First-principles data

## La4Ti3O12 (R-3)
HSE06 results
formation energy: -3.55 eV/atom

## α-MgAgSb, substitutional gold impurity at the silver site (9-fold site), site fraction 1/8
AM05 results
remark: doubtful: it includes the strain energy of another functional's geometry
substitution energy: -0.42 eV

## Zr2Co2Zn (C2/m)
PET-OMat-S (machine-learned potential) results
volume: 15.9 Å³/atom

## Y$_2$TiPd$_9$ (P4/mmm)
HSE06 results
density of states within about 0.4 eV of the Fermi level: 0.251 states/eV per atom